Formula & Symmetry & Case & Method & Near-Fermi-level density of states (DOS, window half-width ≈ 0.2 eV) [states/eV per atom] \\
\hline
FeB-type TiSi & Pnma & (010) surface, 9.1 Å film & GGA-PBE & 0.600 \\
SrCd & - & slab cut parallel to the (110) plane, thickness ≈ 11 Å, Ba substituted for the outermost Sr & LDA (VWN) & 1.004 \\